- GaCrF<sub>6</sub> (R-3): r2SCAN+U quadrupole coupling size (Cr) 0.941 MHz, highest NQR line (Cr) 0.470 MHz, field gradient Vzz (F) 13.8 ×10²¹ V/m², field gradient's asymmetry (F) 0.27
- Mn<sub>2</sub>ScO<sub>6</sub> (P-31m): r2SCAN+U quadrupole coupling size (Sc) 5.20 MHz, highest NQR line (Sc) 1.11 MHz, field gradient Vzz (O) -4.73 ×10²¹ V/m², field gradient's asymmetry (O) 0.35, quadrupole coupling size (O) 2.93 MHz, highest NQR line (O) 0.858 MHz
- C<sub>4</sub>H<sub>11</sub>NO<sub>2</sub>S (Pmn2<sub>1</sub>): r2SCAN+rVV10 quadrupole coupling size (N) 4.35 MHz, highest NQR line (N) 3.73 MHz, field gradient Vzz (S) -4.29 ×10²¹ V/m², field gradient's asymmetry (S) 0.89, quadrupole coupling size (S) 7.20 MHz, highest NQR line (S) 4.04 MHz
- Cs<sub>2</sub>KPa<sub>2</sub>O<sub>7</sub> (I4/mmm): DFT-r2SCAN quadrupole coupling size (K) 0.379 MHz, highest NQR line (K) 0.190 MHz
- Sr<sub>2</sub>ScGaTe<sub>5</sub> (Cmc2<sub>1</sub>): r2SCAN+rVV10 quadrupole coupling size (Ga) 15.9 MHz, highest NQR line (Ga) 8.63 MHz
- ScAlCO (P6<sub>3</sub>mc): DFT-r2SCAN quadrupole coupling size (O) 1.15 MHz, highest NQR line (O) 0.346 MHz
- Sc<sub>2</sub>Ir<sub>3</sub>Zn (P-3m1): DFT-r2SCAN quadrupole coupling size (Zn) 2.73 MHz, highest NQR line (Zn) 0.818 MHz
- monoclinic Cs2Ba2USe6 (C2/m): r2SCAN+rVV10 quadrupole coupling size (Ba) 34.9 MHz, highest NQR line (Ba) 17.7 MHz, field gradient Vzz (U) 1.25 ×10²¹ V/m², field gradient's asymmetry (U) 0.78
- Rb<sub>3</sub>Sc<sub>3</sub>TiSe<sub>8</sub> (R-3m): r2SCAN+rVV10 quadrupole coupling size (Sc) 2.63 MHz, highest NQR line (Sc) 0.559 MHz, field gradient Vzz (Ti) -0.137 ×10²¹ V/m², field gradient's asymmetry (Ti) 0.00, quadrupole coupling size (Ti) 0.819 MHz, highest NQR line (Ti) 0.175 MHz
- HfMnSi (P4/nmm): DFT-r2SCAN quadrupole coupling size (Mn) 6.58 MHz, highest NQR line (Mn) 1.97 MHz, field gradient Vzz (Si) -0.20 ×10²¹ V/m², field gradient's asymmetry (Si) 0.00
- SrV<sub>4</sub>O<sub>9</sub> (P4/n): r2SCAN+U quadrupole coupling size (V) 8.67 MHz, highest NQR line (V) 1.78 MHz
- BaFeRuAs2 (I-4m2): DFT-r2SCAN quadrupole coupling size (As) 10.5 MHz, highest NQR line (As) 5.96 MHz
- type IV KGdP<sub>4</sub>O<sub>12</sub>: DFT-r2SCAN quadrupole coupling size (Gd) 306 MHz, highest NQR line (Gd) 175 MHz
- SrMn<sub>2</sub>C<sub>2</sub> (I4/mmm): DFT-r2SCAN quadrupole coupling size (Mn) 48.6 MHz, highest NQR line (Mn) 14.6 MHz, field gradient Vzz (C) 0.69 ×10²¹ V/m², field gradient's asymmetry (C) 0.00
- Ca2MgSbN (P4/mmm): DFT-r2SCAN quadrupole coupling size (Mg) 23.9 MHz, highest NQR line (Mg) 7.17 MHz, field gradient Vzz (Sb) -15.6 ×10²¹ V/m², field gradient's asymmetry (Sb) 0.00, quadrupole coupling size (Sb) 205 MHz, highest NQR line (Sb) 61.5 MHz
- Hf<sub>2</sub>Co<sub>2</sub>Ni (Immm): DFT-r2SCAN quadrupole coupling size (Co) 10.8 MHz, highest NQR line (Co) 2.28 MHz, field gradient Vzz (Ni) 2.08 ×10²¹ V/m², field gradient's asymmetry (Ni) 0.13, quadrupole coupling size (Ni) 8.13 MHz, highest NQR line (Ni) 4.08 MHz
- Zr<sub>3</sub>InN (P-1): DFT-r2SCAN quadrupole coupling size (N) 0.197 MHz, highest NQR line (N) 0.172 MHz
- Na2CuPd2O6 (C2/m): r2SCAN+U quadrupole coupling size (Cu) 115 MHz, highest NQR line (Cu) 57.7 MHz
- Cs<sub>5</sub>Sb<sub>2</sub>I<sub>2</sub> (Cmce): r2SCAN+rVV10 quadrupole coupling size (I) 35.7 MHz, highest NQR line (I) 10.6 MHz
- CsCuMnCl<sub>5</sub> (C2/c): r2SCAN+U+rVV10 quadrupole coupling size (Cu) 80.5 MHz, highest NQR line (Cu) 40.2 MHz, field gradient Vzz (Mn) 4.07 ×10²¹ V/m², field gradient's asymmetry (Mn) 0.92, quadrupole coupling size (Mn) 32.5 MHz, highest NQR line (Mn) 8.69 MHz
- Ca<sub>2</sub>ZnO<sub>3</sub> (Immm): DFT-r2SCAN quadrupole coupling size (Zn) 11.4 MHz, highest NQR line (Zn) 3.28 MHz
- RbKAg<sub>2</sub>Br<sub>4</sub> (I222): r2SCAN+rVV10 quadrupole coupling size (K) 1.05 MHz, highest NQR line (K) 0.559 MHz, field gradient Vzz (Ag) -15.0 ×10²¹ V/m², field gradient's asymmetry (Ag) 0.37, field gradient Vzz (Br) 23.7 ×10²¹ V/m², field gradient's asymmetry (Br) 0.12
- Cs2LiCdSb2 (Ibam): r2SCAN+rVV10 quadrupole coupling size (Sb) 105 MHz, highest NQR line (Sb) 30.2 MHz
- CeCoH6 (R-3m): DFT-r2SCAN quadrupole coupling size (H) 0.073 MHz, highest NQR line (H) 0.062 MHz